| crystal | system | theory | remark | ⁹¹Zr anisotropic hyperfine coupling constant b (A∥ = a + 2b) [MHz] |
|---|---|---|---|---|
| monoclinic zirconium(IV) oxide | substitutional Nb on the Zr site complexed with substitutional N on the O site, charge +1, spin 1/2, on the O site with 3 Zr at a mean 2.09 Å, about C1 symmetry, nucleus: Zr with 6 O at 2.03 to 2.27 Å and 1 N at 2.25 Å, 2.25 Å from the atom with the most spin | HSE06 | hardly checked against measurements for such a metal; this charge is never the stable one; the isotropic part lacks core polarization | 0.49 |